Computed values

δ-TiH2 (Fm-3m), (111) surface, 17.9 Å film | GGA-PBE | slab thickness d between the centres of the outermost atoms: 17.07 Å | shortest nearest-neighbor distance: 1.893 Å